- NbCo2Pt (P4/mmm), neutral Nb-on-Pt antisite, 32-atom cell: DFT (r2SCAN) density of states within about 0.4 eV of the Fermi energy 0.513 states/eV per atom, spin polarisation of the electronic states near the Fermi level -14.52 %, total spin magnetic moment of the cell 10.34 μB, max. atomic spin moment ms 0.974 μB
- In3PdCa3Ge2 (P31m), silicon dopant on a germanium site, 1 in 6: HSEsol (remark: doubtful: the k-mesh, or the interpolation on it, may be too coarse) density of states within about 0.4 eV of the Fermi energy 0.245 states/eV per atom
- Ta5Mo2 (R-3m), Zr substituting for Ta (next to 4 Mo and 10 Ta), 20% Zr: DFT (r2SCAN) density of states within about 0.4 eV of the Fermi energy 0.956 states/eV per atom
- Zn4Ca3 (Immm): BEEF-vdW density of states within about 0.4 eV of the Fermi energy 0.707 states/eV per atom
- Pd2F5 (P-1): BEEF-vdW density of states within about 0.4 eV of the Fermi energy 0.494 states/eV per atom
- ScLaP (I4/mmm), yttrium dopant on a scandium site, 1 in 10: DFT (PBEsol) density of states within about 0.4 eV of the Fermi energy 1.205 states/eV per atom
- Rh6IrSc (Fm-3m), lutetium dopant on a scandium site, 1 in 4: rMS-RPBEl density of states within about 0.4 eV of the Fermi energy 0.871 states/eV per atom
- Al3MnLa (Pm-3m), neutral antisite aluminum on the lanthanum sublattice, 40-atom cell: DFT (r2SCAN) density of states within about 0.4 eV of the Fermi energy 0.366 states/eV per atom